Simulation summary

DFT-PBEsol run on Mo(Cl) Σ3 (112)/[1-10] symmetric tilt grain boundary, bcc Mo host with Cl at the boundary, one solute atom per 0.73 nm² (remark: the same calculation in r2SCAN missed its lab check) finished: segregation energy at the most stable site, relative to a substitutional site in bulk Mo (negative = favorable segregation) = -0.50 eV